Computed values

N4YZr3 [Pm-3m, #221], neutral C at an interstitial site, relative to the pure elements, supercell of 32 atoms by DFT-HSE06 (remark: doubtful: it includes the strain energy of another functional's geometry) => formation energy 3.93 eV
NbTe2 [P-6m2, #187], atomically thin sheet, number of layers: 2 by v2-sregTM => density of states within about 0.2 eV of the Fermi level 0.984 states/eV per atom
NiPdSn2(10-10) surface [P-3m1, #164], 3.5 Å slab by DFT-HSE06 => density of states within about 0.2 eV of the Fermi level 0.573 states/eV per atom
Cd2MgSTe2(0 1 0) surface [Cm, #8], 4.4 Å slab by PBEsol+D3(BJ) => ionization energy 5.75 eV